Calculated properties

Task: estimate the hybrid DFT (HSE06) result for Pb5SSe2Te2 (No. 160).
Answer: computed band gap E_g 0.9 eV